G0W0@ωB97X-D3(BJ)//ωB97X-D3(BJ) run on gaseous Al(GeH3)Cl2, name: dichloro(germyl)aluminium (remark: not checked against measurements) finished: ionization energy of occupied level 2, counted from the highest, degenerate levels grouped = 11.9 eV, ionization energy of occupied level 3, counted from the highest, degenerate levels grouped = 12.2 eV, ionization energy of occupied level 4, counted from the highest, degenerate levels grouped = 12.5 eV, ionization energy of occupied level 5, counted from the highest, degenerate levels grouped = 12.6 eV, ionization energy of occupied level 6, counted from the highest, degenerate levels grouped = 12.8 eV, ionization energy of occupied level 7, counted from the highest, degenerate levels grouped = 12.8 eV
G0W0@ωB97X-D3(BJ)//ωB97X-D3(BJ) run on gaseous Al(NCO), name: (isocyanato)aluminium (remark: not checked against measurements) finished: ionization energy of occupied level 2, counted from the highest, degenerate levels grouped = 11.3 eV, ionization energy of occupied level 3, counted from the highest, degenerate levels grouped = 15.8 eV, ionization energy of occupied level 4, counted from the highest, degenerate levels grouped = 17.0 eV, ionization energy of occupied level 5, counted from the highest, degenerate levels grouped = 18.2 eV, ionization energy of occupied level 6, counted from the highest, degenerate levels grouped = 28.6 eV, ionization energy of occupied level 7, counted from the highest, degenerate levels grouped = 33.8 eV
G0W0@ωB97X-D3(BJ)//ωB97X-D3(BJ) run on gaseous MgCp(CF3), name: (cyclopentadienyl)(trifluoromethyl)magnesium (remark: not checked against measurements) finished: ionization energy of occupied level 2, counted from the highest, degenerate levels grouped = 10.6 eV, ionization energy of occupied level 3, counted from the highest, degenerate levels grouped = 13.7 eV, ionization energy of occupied level 4, counted from the highest, degenerate levels grouped = 14.1 eV, ionization energy of occupied level 5, counted from the highest, degenerate levels grouped = 14.1 eV, ionization energy of occupied level 6, counted from the highest, degenerate levels grouped = 14.3 eV, ionization energy of occupied level 7, counted from the highest, degenerate levels grouped = 14.6 eV